Relaxed structures from a DFT study of the aqueous equilibrium [La(C6H4O2)(H2O)6]⁺ + C6H4O2²⁻ ⇌ [La(C6H4O2)2(H2O)5]⁻ + H2O; ligand, in any protonation state: catecholate

They can include metastable forms and fragments. Learned potentials proposed many of the starting structures.

A dissolved species (12 C, 20 H, 1 La and 10 O atoms, charge -1, singlet), relaxed in B3LYP-D4 in a continuum of water:
43
pbc="F F F"
La -0.823 -0.172 0.473
O 0.035 -2.428 -0.182
C -0.368 -2.976 -1.335
C 0.169 -4.175 -1.833
C -0.271 -4.727 -3.047
C -1.264 -4.078 -3.785
C -1.817 -2.879 -3.305
C -1.391 -2.311 -2.094
O -1.903 -1.173 -1.609
H 0.948 -4.675 -1.247
H 0.167 -5.661 -3.41
H -1.615 -4.497 -4.732
H -2.597 -2.362 -3.873
O -0.05 2.07 1.143
C 0.942 2.952 1.286
C 0.679 4.27 1.709
C 1.698 5.219 1.874
C 3.022 4.858 1.614
C 3.31 3.552 1.191
C 2.307 2.579 1.019
O 2.612 1.336 0.619
H -0.363 4.54 1.909
H 1.451 6.232 2.205
H 3.832 5.583 1.736
H 4.344 3.256 0.986
O -1.645 0.97 2.905
O -1.285 -2.417 2.081
O 1.076 0.438 -1.234
O 1.377 -0.516 1.909
O -3.529 -0.663 0.418
O -2.011 1.448 -1.444
H -1.018 1.63 2.501
H -1.17 0.592 3.66
H -0.701 -2.469 2.852
H -0.752 -2.77 1.319
H 1.749 0.814 -0.56
H 1.497 -0.336 -1.634
H 1.833 -1.352 1.732
H 1.934 0.211 1.452
H -3.77 -1.403 0.996
H -3.263 -1.075 -0.441
H -2.049 0.592 -1.933
H -1.331 1.972 -1.893

A dissolved species (12 C, 18 H, 1 La and 9 O atoms, charge -1, singlet), relaxed in B3LYP-D4 in a continuum of water:
40
pbc="F F F"
La -0.758 0.048 0.594
O 0.412 -2.041 -0.116
C 0.009 -2.676 -1.219
C 0.735 -3.73 -1.8
C 0.29 -4.373 -2.967
C -0.899 -3.964 -3.575
C -1.643 -2.913 -3.012
C -1.217 -2.259 -1.845
O -1.912 -1.262 -1.279
H 1.667 -4.042 -1.318
H 0.879 -5.189 -3.395
H -1.255 -4.456 -4.485
H -2.578 -2.585 -3.477
O -0.434 2.477 1.193
C 0.812 2.922 1.394
C 1.093 4.231 1.819
C 2.413 4.669 2.021
C 3.476 3.792 1.797
C 3.218 2.477 1.371
C 1.906 2.018 1.164
O 1.633 0.774 0.75
H 0.252 4.911 1.992
H 2.6 5.694 2.353
H 4.508 4.121 1.949
H 4.044 1.782 1.19
O -1.866 1.127 2.913
O 0.101 -1.778 2.483
O 0.628 0.787 -1.713
O -2.999 -1.612 1.103
O -2.679 1.229 -0.929
H -2.813 1.326 2.868
H -1.407 1.9 2.485
H 0.922 -1.499 2.916
H 0.383 -2.235 1.652
H 1.319 0.804 -1.003
H 0.815 -0.007 -2.238
H -2.85 -1.675 0.123
H -3.843 -1.147 1.207
H -2.614 0.411 -1.474
H -2.348 1.947 -1.49

A dissolved species (12 C, 16 H, 1 La and 8 O atoms, charge -1, singlet), relaxed in B3LYP-D4 in a continuum of water:
37
pbc="F F F"
La -0.575 -0.304 0.363
O -1.984 0.201 -1.74
C -1.872 1.441 -2.24
C -2.489 1.84 -3.435
C -2.355 3.151 -3.923
C -1.597 4.081 -3.209
C -0.972 3.701 -2.009
C -1.089 2.395 -1.502
O -0.502 2.001 -0.369
H -3.082 1.101 -3.984
H -2.845 3.436 -4.859
H -1.485 5.105 -3.578
H -0.375 4.425 -1.444
O 0.893 -1.155 2.329
C 2.187 -1.357 2.047
C 3.115 -1.801 3.001
C 4.466 -2.004 2.669
C 4.901 -1.761 1.364
C 3.988 -1.316 0.393
C 2.633 -1.105 0.703
O 1.742 -0.679 -0.196
H 2.762 -1.988 4.021
H 5.168 -2.35 3.433
H 5.949 -1.914 1.093
H 4.321 -1.122 -0.631
O -3.435 -0.162 0.436
O -1.228 -2.636 1.867
O -0.84 0.755 2.862
O -1.071 -2.258 -1.472
H -3.893 -1.016 0.435
H -3.168 -0.006 -0.51
H -1.888 -2.509 2.565
H -0.37 -2.314 2.255
H -0.107 0.121 3.061
H -1.602 0.444 3.376
H -1.545 -1.543 -1.957
H -1.754 -2.897 -1.215

A dissolved species (12 C, 14 H, 1 La and 7 O atoms, charge -1, singlet), relaxed in B3LYP-D4 in a continuum of water:
34
pbc="F F F"
La 0.206 -1.417 0.565
O 1.922 -0.091 1.779
C 2.689 0.746 1.074
C 3.717 1.512 1.646
C 4.501 2.382 0.868
C 4.261 2.494 -0.503
C 3.237 1.735 -1.098
C 2.444 0.86 -0.339
O 1.461 0.122 -0.869
H 3.898 1.418 2.722
H 5.295 2.967 1.341
H 4.864 3.168 -1.119
H 3.041 1.815 -2.172
O -1.765 -1.293 -1.057
C -2.733 -0.422 -0.741
C -3.87 -0.218 -1.538
C -4.867 0.701 -1.167
C -4.733 1.429 0.017
C -3.602 1.239 0.83
C -2.593 0.327 0.478
O -1.505 0.123 1.228
H -3.966 -0.796 -2.463
H -5.743 0.84 -1.807
H -5.502 2.146 0.317
H -3.488 1.805 1.76
O -1.552 -3.641 0.117
O 1.618 -2.579 2.635
O 0.641 -2.096 -2.146
H -1.22 -4.322 -0.488
H -1.869 -2.899 -0.468
H 2.254 -3.265 2.381
H 2.107 -1.724 2.569
H 1.143 -1.253 -2.091
H -0.289 -1.814 -2.261

A dissolved species (12 C, 20 H, 1 La and 10 O atoms, charge -1, singlet), relaxed in B3LYP-D4 in a continuum of water:
43
pbc="F F F"
La -0.611 -0.732 -0.403
O 1.703 -0.888 -1.137
C 2.942 -1.321 -0.887
C 4.009 -0.959 -1.732
C 5.323 -1.395 -1.507
C 5.595 -2.218 -0.412
C 4.549 -2.594 0.444
C 3.221 -2.171 0.242
O 2.245 -2.548 1.081
H 3.782 -0.313 -2.586
H 6.123 -1.09 -2.188
H 6.612 -2.57 -0.217
H 4.749 -3.239 1.306
O -3.887 0.627 0.54
C -3.516 1.843 0.964
C -4.456 2.73 1.524
C -4.103 4.01 1.976
C -2.776 4.433 1.875
C -1.819 3.569 1.322
C -2.149 2.282 0.861
O -1.21 1.49 0.329
H -5.493 2.388 1.598
H -4.866 4.666 2.404
H -2.479 5.427 2.22
H -0.775 3.888 1.235
O -0.054 -1.773 -2.906
O 0.684 -0.685 1.884
O -0.187 1.749 -2.099
O -2.507 -1.406 1.285
O -2.868 -0.228 -1.663
O -0.028 -3.276 0.122
H -0.237 -1.161 -3.635
H 0.843 -1.52 -2.569
H 1.164 0.143 2.035
H 1.389 -1.384 1.632
H 0.756 1.961 -2.034
H -0.558 1.945 -1.199
H -2.26 -1.375 2.221
H -3.099 -0.59 1.114
H -3.392 -0.986 -1.961
H -3.354 0.153 -0.847
H 0.077 -3.797 -0.688
H 0.92 -3.082 0.454

A dissolved species (12 C, 18 H, 1 La and 9 O atoms, charge -1, singlet), relaxed in B3LYP-D4 in a continuum of water:
40
pbc="F F F"
La -0.239 -0.871 -0.082
O 0.054 0.858 1.623
C -0.409 1.471 2.714
C 0.363 2.445 3.375
C -0.092 3.109 4.523
C -1.353 2.803 5.038
C -2.142 1.835 4.398
C -1.711 1.152 3.244
O -2.488 0.23 2.66
H 1.35 2.677 2.96
H 0.54 3.86 5.006
H -1.729 3.308 5.932
H -3.133 1.586 4.792
O -0.269 0.416 -2.135
C 0.471 0.042 -3.182
C 0.675 0.863 -4.305
C 1.464 0.442 -5.388
C 2.064 -0.819 -5.363
C 1.872 -1.659 -4.253
C 1.089 -1.257 -3.16
O 0.882 -2.033 -2.087
H 0.203 1.851 -4.316
H 1.607 1.106 -6.246
H 2.681 -1.157 -6.2
H 2.335 -2.651 -4.221
O -1.425 -2.039 2.021
O 2.192 0.439 0.199
O -1.528 -2.915 -1.412
O 1.545 -2.905 0.305
O -2.664 0.143 0.103
H -0.805 -2.354 2.695
H -1.83 -1.18 2.391
H 1.622 0.9 0.872
H 2.33 1.081 -0.513
H -1.525 -3.776 -0.967
H -0.675 -2.868 -1.915
H 2.374 -2.638 0.731
H 1.696 -2.801 -0.664
H -2.649 0.283 1.119
H -2.74 1.025 -0.291

A dissolved species (12 C, 16 H, 1 La and 8 O atoms, charge -1, singlet), relaxed in B3LYP-D4 in a continuum of water:
37
pbc="F F F"
La -0.848 0.881 -0.755
O 1.21 0.815 0.62
C 2.399 0.584 0.05
C 3.593 0.506 0.786
C 4.825 0.258 0.157
C 4.875 0.086 -1.228
C 3.693 0.162 -1.984
C 2.453 0.408 -1.374
O 1.308 0.499 -2.064
H 3.543 0.642 1.871
H 5.738 0.201 0.756
H 5.828 -0.108 -1.728
H 3.72 0.031 -3.07
O -1.265 -1.483 -0.448
C -1.935 -1.914 0.625
C -2.195 -3.273 0.87
C -2.909 -3.687 2.008
C -3.373 -2.738 2.921
C -3.123 -1.372 2.696
C -2.412 -0.937 1.567
O -2.152 0.352 1.318
H -1.829 -4.01 0.148
H -3.097 -4.752 2.173
H -3.929 -3.049 3.81
H -3.481 -0.62 3.406
O -0.97 -0.011 -3.342
O -3.353 2.042 -0.3
O -0.185 3.029 0.899
O 0.269 2.908 -2.52
H -1.308 -0.917 -3.41
H 0.006 -0.1 -3.281
H -3.352 2.954 0.029
H -3.207 1.469 0.499
H -0.684 3.038 1.73
H 0.559 2.389 1.047
H 0.696 3.584 -1.972
H 0.892 2.135 -2.509

A dissolved species (12 C, 14 H, 1 La and 7 O atoms, charge -1, singlet), relaxed in B3LYP-D4 in a continuum of water:
34
pbc="F F F"
La 1.114 -1.202 0.804
O -0.427 0.059 2.331
C -0.562 1.374 2.111
C -1.473 2.179 2.811
C -1.581 3.557 2.55
C -0.768 4.144 1.578
C 0.153 3.355 0.866
C 0.277 1.977 1.11
O 1.139 1.195 0.455
H -2.105 1.709 3.571
H -2.301 4.161 3.109
H -0.843 5.214 1.366
H 0.795 3.807 0.103
O 1.61 -1.515 -1.616
C 0.583 -1.476 -2.469
C 0.735 -1.468 -3.864
C -0.381 -1.432 -4.72
C -1.669 -1.405 -4.18
C -1.843 -1.413 -2.784
C -0.744 -1.447 -1.911
O -0.864 -1.452 -0.581
H 1.749 -1.49 -4.277
H -0.235 -1.425 -5.804
H -2.544 -1.377 -4.836
H -2.849 -1.391 -2.353
O 3.686 -0.833 -0.177
O 1.632 -0.812 3.74
O -0.145 -3.205 2.115
H 3.952 0.099 -0.157
H -0.67 -2.898 2.871
H 1.386 -1.577 4.282
H 3.212 -0.953 -1.033
H 0.768 -0.406 3.452
H -0.786 -3.651 1.537

A dissolved species with 12 outer waters (12 C, 42 H, 1 La and 21 O atoms, charge -1, singlet), relaxed in B3LYP-D4 in a continuum of water:
76
pbc="F F F"
La -0.374 0.067 0.591
O 0.987 -2.013 0
C 0.817 -2.595 -1.195
C 1.739 -3.509 -1.729
C 1.54 -4.083 -2.997
C 0.406 -3.748 -3.738
C -0.531 -2.841 -3.215
C -0.346 -2.256 -1.953
O -1.209 -1.379 -1.42
H 2.623 -3.764 -1.137
H 2.273 -4.789 -3.394
H 0.24 -4.187 -4.726
H -1.423 -2.575 -3.789
O -0.128 2.61 0.541
C 1.105 3.131 0.652
C 1.394 4.474 0.362
C 2.699 4.976 0.491
C 3.731 4.134 0.913
C 3.459 2.788 1.207
C 2.161 2.269 1.085
O 1.861 0.992 1.363
H 0.579 5.125 0.035
H 2.901 6.026 0.261
H 4.75 4.517 1.015
H 4.259 2.119 1.54
O -1.991 0.897 2.604
O 0.129 -1.225 2.871
O 0.903 0.924 -1.684
O -2.345 -2.057 0.875
O -2.725 1.067 -0.45
H -2.885 0.547 2.416
H -2.084 1.88 2.547
H 0.854 -0.766 3.357
H 0.453 -2.139 2.714
H 1.315 1.763 -1.422
H 1.662 0.362 -1.992
H -2.13 -1.981 -0.092
H -3.177 -1.559 1.019
H -2.918 0.678 -1.337
H -2.57 2.017 -0.637
O -1.746 3.588 -1.293
H -1.537 3.106 -2.126
H -1.053 3.284 -0.632
O -2.855 -0.112 -2.9
H -2.215 -0.732 -2.4
H -3.573 -0.659 -3.249
O 2.234 0.269 3.854
H 2.154 0.617 2.914
H 1.927 0.991 4.421
O -1.029 1.928 -3.448
H -1.739 1.252 -3.418
H -0.306 1.527 -2.915
O -4.31 -0.141 1.366
H -3.935 0.415 0.639
H -5.271 -0.028 1.339
O 3.097 -0.553 -2.341
H 3.343 -0.662 -1.385
H 2.758 -1.431 -2.586
O 0.927 -3.748 1.957
H 0.986 -3.129 1.166
H 0.014 -4.117 1.911
O -1.725 -4.56 1.725
H -2.149 -4.735 2.578
H -2.049 -3.665 1.453
O 2.615 -5.787 1.226
H 2.011 -5.06 1.521
H 2.91 -6.209 2.047
O -1.905 3.613 2.247
H -1.203 3.326 1.598
H -2.626 3.957 1.676
O 3.411 -0.953 0.352
H 2.592 -1.51 0.25
H 3.006 -0.142 0.758
O -3.783 4.486 0.3
H -3.127 4.23 -0.391
H -3.854 5.45 0.236

A dissolved species with 12 outer waters (12 C, 42 H, 1 La and 21 O atoms, charge -1, singlet), relaxed in B3LYP-D4 in a continuum of water:
76
pbc="F F F"
La -0.475 -0.056 -0.51
O 0.598 -2.245 -1.216
C 0.376 -2.705 -2.456
C 0.946 -3.892 -2.939
C 0.706 -4.334 -4.251
C -0.111 -3.579 -5.096
C -0.686 -2.384 -4.633
C -0.463 -1.924 -3.322
O -0.981 -0.796 -2.845
H 1.587 -4.472 -2.266
H 1.159 -5.264 -4.604
H -0.304 -3.911 -6.12
H -1.324 -1.784 -5.29
O -0.124 2.365 0.445
C 1.139 2.717 0.73
C 1.529 4.048 0.95
C 2.862 4.377 1.244
C 3.827 3.369 1.321
C 3.458 2.033 1.102
C 2.131 1.686 0.805
O 1.752 0.418 0.587
H 0.768 4.832 0.892
H 3.138 5.421 1.411
H 4.868 3.616 1.549
H 4.203 1.234 1.156
O -1.34 0.74 2.096
O -0.196 -2.152 1.304
O 1.013 1.488 -2.228
O -2.741 -1.443 -0.376
O -2.471 1.184 -1.984
H -2.294 0.947 2.231
H -0.938 1.551 1.688
H 0.628 -1.955 1.815
H 0.108 -2.623 0.495
H 1.652 1.994 -1.701
H 1.564 0.861 -2.764
H -3.307 -1.257 -1.139
H -3.344 -1.429 0.416
H -2.289 0.448 -2.608
H -2.047 1.974 -2.401
O -2.243 -2.823 3.055
H -1.507 -2.638 2.428
H -1.928 -2.487 3.926
O 0.267 0.024 4.2
H 0.978 -0.48 3.751
H -0.33 0.306 3.464
O -1.332 -1.768 5.458
H -0.777 -2.388 5.954
H -0.698 -1.116 5.055
O 2.096 -1.289 2.534
H 2.835 -1.874 2.256
H 2.043 -0.594 1.809
O -4.027 1.314 2.225
H -4.396 1.88 2.918
H -4.066 1.84 1.379
O -4.256 -1.434 1.853
H -4.224 -0.482 2.094
H -3.561 -1.884 2.398
O 4.047 -2.818 1.222
H 3.782 -2.326 0.402
H 4.972 -2.574 1.374
O 3.066 -1.381 -0.896
H 2.187 -1.85 -1.023
H 2.759 -0.607 -0.35
O -3.99 2.62 -0.131
H -3.268 3.292 -0.128
H -3.661 1.964 -0.782
O -1.731 4.198 -0.386
H -1.07 3.524 0
H -1.535 5.043 0.044
O 2.579 -0.387 -3.449
H 2.873 -0.752 -2.578
H 1.955 -1.053 -3.782
O -1.016 3.327 -2.932
H -0.222 2.776 -2.762
H -1.186 3.8 -2.086

A dissolved species with 12 outer waters (12 C, 38 H, 1 La and 19 O atoms, charge -1, singlet), relaxed in B3LYP-D4 in a continuum of water:
70
pbc="F F F"
La 0.413 -0.206 -0.001
O 2.069 0.971 1.483
C 2.769 2.003 0.975
C 3.601 2.816 1.759
C 4.33 3.87 1.185
C 4.234 4.117 -0.186
C 3.408 3.311 -0.986
C 2.672 2.253 -0.429
O 1.869 1.466 -1.16
H 3.671 2.612 2.831
H 4.971 4.493 1.817
H 4.798 4.936 -0.641
H 3.325 3.494 -2.061
O -1.537 0.761 -1.32
C -2.629 1.097 -0.621
C -3.869 1.365 -1.222
C -4.997 1.687 -0.441
C -4.882 1.745 0.948
C -3.645 1.489 1.565
C -2.509 1.167 0.806
O -1.314 0.91 1.343
H -3.942 1.323 -2.312
H -5.954 1.888 -0.929
H -5.752 1.991 1.563
H -3.55 1.537 2.653
O -1.446 -2.142 0.168
O 1.662 -2.283 1.088
O 0.76 -1.398 -2.384
H -1.187 -3.079 0.004
H -2.324 -2.023 -0.267
H 1.208 -2.931 1.686
H 2.478 -1.972 1.55
H 1.423 -0.847 -2.872
H -0.088 -1.273 -2.875
O -1.106 0.142 3.862
H -1.235 0.492 2.931
H -0.155 0.321 4.041
O -3.907 -1.806 -1.009
H -4.616 -2.126 -0.43
H -4.015 -0.835 -1.018
O 2.427 0.432 -3.553
H 2.31 0.91 -2.684
H 1.7 0.782 -4.115
O -1.801 -2.353 2.938
H -1.762 -2.19 1.968
H -1.509 -1.498 3.342
O 3.804 -0.959 2.118
H 3.2 -0.186 1.927
H 3.901 -0.973 3.081
O 1.575 0.858 4.098
H 1.789 0.935 3.121
H 2.191 0.189 4.432
O -0.132 2.775 -2.429
H -0.786 2.129 -2.055
H 0.701 2.427 -2.019
O -1.582 -0.599 -3.533
H -1.699 -0.061 -2.684
H -2.368 -1.158 -3.614
O 0.054 1.385 -4.804
H -0.028 1.984 -4.019
H -0.546 0.647 -4.576
O 1.745 -3.72 -1.278
H 1.9 -3.268 -0.417
H 1.39 -2.985 -1.83
O -0.509 -4.721 -0.149
H -0.97 -5.415 -0.642
H 0.304 -4.492 -0.672
O 0.253 -4.141 2.504
H -0.483 -3.544 2.789
H -0.07 -4.53 1.664

A dissolved species with 12 outer waters (12 C, 38 H, 1 La and 19 O atoms, charge -1, singlet), relaxed in B3LYP-D4 in a continuum of water:
70
pbc="F F F"
La 0.43 -0.318 0.315
O 2.353 1.117 0.843
C 2.796 2.019 -0.04
C 3.866 2.89 0.225
C 4.299 3.82 -0.734
C 3.665 3.886 -1.977
C 2.594 3.022 -2.261
C 2.145 2.091 -1.314
O 1.117 1.256 -1.543
H 4.36 2.827 1.2
H 5.134 4.488 -0.503
H 3.998 4.605 -2.731
H 2.091 3.063 -3.232
O -1.784 -0.177 -0.892
C -2.549 0.888 -0.626
C -3.676 1.234 -1.388
C -4.444 2.368 -1.071
C -4.086 3.167 0.016
C -2.957 2.842 0.786
C -2.173 1.719 0.483
O -1.077 1.382 1.171
H -3.947 0.597 -2.236
H -5.318 2.618 -1.679
H -4.678 4.051 0.27
H -2.664 3.468 1.634
O -1.447 -2.346 0.633
O 1.734 -2.278 1.601
O 1.133 -1.291 -2.254
H -1.101 -3.129 0.127
H -1.93 -1.771 -0.002
H 1.226 -2.985 2.077
H 2.122 -2.727 0.816
H 1.322 -0.321 -2.301
H 0.246 -1.399 -2.681
O 0.362 -4.179 2.989
H 0.806 -4.354 3.833
H -0.457 -3.67 3.225
O -0.355 -4.424 -0.717
H 0.588 -4.161 -0.794
H -0.72 -4.341 -1.63
O -1.414 -4.046 -3.243
H -2.319 -4.382 -3.322
H -1.497 -3.059 -3.283
O -0.857 2.445 -2.845
H -1.647 2.288 -2.299
H -0.113 1.989 -2.346
O -1.833 -2.6 3.329
H -1.433 -1.81 3.761
H -1.795 -2.422 2.36
O 2.251 -3.348 -0.881
H 1.966 -2.595 -1.456
H 3.018 -3.748 -1.315
O 2.388 1.665 3.434
H 2.402 0.748 3.788
H 2.431 1.517 2.444
O -1.44 -1.346 -3.198
H -1.444 -0.657 -3.903
H -1.681 -0.866 -2.346
O -1.375 0.803 -4.951
H -1.15 1.447 -4.227
H -0.599 0.796 -5.532
O -0.379 1.944 3.663
H 0.606 1.949 3.591
H -0.697 1.811 2.723
O 2.15 -1.055 4.169
H 2.161 -1.447 3.274
H 1.194 -0.953 4.381
O -0.551 -0.536 4.664
H -0.81 -0.489 5.596
H -0.559 0.408 4.331
